According to HISS, LaCoSb2 (space group P4/nmm) has a calculated band gap of 0.00 eV.

According to HSE03, titanium at the manganese position (Ti_Mn) in MnTe2 (space group P-3m1) (1/9 substitution) (remark: doubtful: the k-mesh, or the interpolation on it, may be too coarse) has a net spin moment of the cell of 26.02 μB.

According to r2SCAN, the (010) MoPt2SiGe2 surface (space group Pmc21) (9.3 Å thick) has a surface energy of 2.49 J/m².

According to r2SCAN, the (110) Ta2WMo surface (space group P4mm) (6.8 Å thick) has a surface energy of 3.07 J/m².

At the HSE06 level, the (100) surface of Cu7Al3 (space group C2/m) (6.4 Å film) shows a work function of 4.42 eV.

At the r2SCAN level, a neutral In vacancy in In2TiO5 (space group Cmcm) (48-atom cell, from the pure elements) shows a formation energy of 9.00 eV.

According to vdW-DF-C09, MnPd4 (space group I4/m) (remark: not the ground state) has a density of states within about 0.2 eV of the Fermi level of 1.072 states/eV per atom, a spin polarisation near the Fermi level of 20.60 % and a largest spin moment on one atom of 4.035 μB.

According to HSE06, a neutral H interstitial in LaIrCoO6 (space group P312) (27-atom cell) has a density of states within about 0.4 eV of the Fermi level of 0.018 states/eV per atom, a net spin moment of the cell of 8 μB and a largest spin moment on one atom of 1.329 μB.